DFT results

compound  system  theory  remark  result
a Ga vacancy near the interface of Si3N4 on the polar faces of Al0.25Ga0.75N  0.7 Å into the Al0.25Ga0.75N from interface 1, the metal face, (0001), of Al0.25Ga0.75N against Si3N4, at a site bonded to 4 N  HISS  one site in one model; a metastable level in HSE06; includes a wider rearrangement of the stack; the same calculation in HSE06 missed its lab check  thermodynamic charge transition level ε(+2/+1) referenced to the Al0.25Ga0.75N valence band maximum 1.23 eV; thermodynamic charge transition level ε(+1/0) referenced to the Al0.25Ga0.75N valence band maximum 2.65 eV
•N≡Ga3 dangling bond with an added F, near the interface of SiO2 on polar-face Al0.25Ga0.75N  1.1 Å inside Al0.25Ga0.75N from interface 2, SiO2/Al0.25Ga0.75N on the (000-1) N face  TASK  one site in one model; a lower structure may be missing; the passivant doesn't stay bonded at the defect; the defect moves or rebonds away from this site; the same calculation in HSE06 missed its lab check  thermodynamic charge transition level ε(0/-1) referenced to the Al0.25Ga0.75N valence band maximum 1.87 eV; thermodynamic charge transition level ε(-1/-2) referenced to the Al0.25Ga0.75N valence band maximum 2.07 eV
interstitial O near the Al2O3/Al0.25Ga0.75N(0001) interface  3.8 Angstrom into the amorphous Al2O3 layer from interface 1, the Ga-face (0001) Al0.25Ga0.75N/Al2O3 interface, 0 state bonded to 2 Al + 1 O, -2 state bonded to 3 Al  HISS  one site in one model; a metastable level in HSE06; the same calculation in HSE06 missed its lab check  thermodynamic charge transition level ε(0/-1) referenced to the Al0.25Ga0.75N valence band maximum 2.23 eV; thermodynamic charge transition level ε(-1/-2) referenced to the Al0.25Ga0.75N valence band maximum 1.62 eV